Computed values

Q: What does r2SCAN+SOC give for the (110) surface of RhPt intermetallic (space group I4₁/amd) (8.2-Å-thick slab)?
A: The workfunction is 4.91 eV.

Q: What does PBEsol give for a neutral Zn-on-Pd antisite in YPd4Zn8 (space group C2/m) (26-atom cell, from the pure elements)?
A: The defect formation enthalpy ΔHf is 0.84 eV.

Task: estimate the GFN1-xTB (tight binding) result for CGe₁₀SiSn₄ (space group P1).
Answer: V/N 23.7 Å³/atom

Q: What does r2SCAN give for a neutral S vacancy in AlPSSe₃ (space group P1) (cell size N_atoms = 36)?
A: The theoretical largest Eg near the Fermi energy is 1.742 eV and the theoretical gap between the highest occupied and lowest unoccupied levels is 1.742 eV.

Q: What does LDA give for the (010) surface of Cu2ZnSiS3Te (space group Cm) (7.5 Å film)?
A: The electron affinity (EA) is 3.72 eV.

Task: estimate the HSE06@PBE result for calcium nitride bromide (space group R-3m).
Answer: theoretical bandgap energy 3.74 eV

Q: What does PBEsol give for the (10-10) surface of Ca3IrAl3Si2 (space group P-62m) (17.8 Å film)?
A: The near-Fermi-level density of states (DOS, window half-width ≈ 0.2 eV) is 0.623 states/eV per atom.

Q: What does r2SCAN give for Heusler MnRu2Ga (space group Fm-3m) (remark: not the ground state)?
A: The V/N is 13.2 Å³/atom.

Task: estimate the r2SCAN+rVV10 result for a substitutional Cr impurity at the Mo site in TiTaWMo intermetallic (space group F-43m) (1 of 8 replaced).
Answer: substitution energy 0.30 eV

Q: What does HSE06 give for Cl₆LiSbTl₂ (space group C2/m)?
A: The length of lattice vector a is 12.66 Å, the unit-cell parameter b is 7.331 Å and the cell parameter along the c axis is 7.407 Å.

Q: What does HSE06 give for the tantalum niobium tin oxide TaNbSnO₆ (space group Cm)?
A: The average distance d_avg from Nb to the 6 nearest atoms is 2.058 Å.

Q: What does SevenNet-l3i5 (machine-learned potential) give for C₂OZr₄ (space group C2/m)?
A: The bulk modulus is 177 GPa.